Computed values

compound	symmetry	case	theory	result
ordered W0.5Mo0.5Pt2 (110)	P4/mmm	3.9 Å slab	DFT (PBEsol)	work function 5.15 eV
Zn2Cr3AlSe8	R-3m	-	DFT-LDA	largest atomic spin magnetic moment 3.293 μB
ordered Ge0.375Sn0.5Si0.125	I-42m	-	r2SCAN meta-GGA	density 5.278 g/cm³; average nearest-neighbor distance 2.626 Å; cell length a 6.098 Å; lattice parameter c 12.20 Å; mean separation ⟨d⟩ between silicon and its 4 closest neighbors 2.612 Å; mean separation ⟨d⟩ between tin and its 4 closest neighbors 2.641 Å
RbAgS3 (001)	C2/c	14.0 Å slab	DFT-LDA	calculated bandgap 1.62 eV